## CuTeCl₅ (No. 5)
r²SCAN+U+rVV10 results
K_0: 18 GPa

## yttrium indium nitride Y₃InN₃ (No. 123)
r²SCAN results
shear modulus: 81 GPa
Young's modulus E: 193 GPa

## Ge₃N₄ (110) (No. 31)
r²SCAN results
surface energy γ: 1.35 J m⁻²

## VWSe₂S₂ (No. 187)
r²SCAN+rVV10 results
average volume per atom: 19.2 Å^3/atom

## Hf(CN₂)₂ (No. 60)
r²SCAN, without spin-orbit coupling, over all directions results
conduction-band effective mass: 1.11 m_e

## intermetallic Re₄Os₂Ir (No. 63)
r²SCANh results
theoretical density: 21.95 g/cm³
energy above the convex hull of competing phases: 12 meV/atom

## Zr3TiO8 (I-42m)
HSE results
computed E_g (direct): 5.26 eV
computed E_g (with SOC): 5.20 eV
theoretical density: 5.67 g/cm³
energy above the convex hull of competing phases: 34 meV/atom

## gallium vanadium oxide GaVO₄ (No. 12)
r²SCAN+U, of the electrons alone, at long wavelengths results
birefringence δ: 0.345
refractive index (RI): 2.254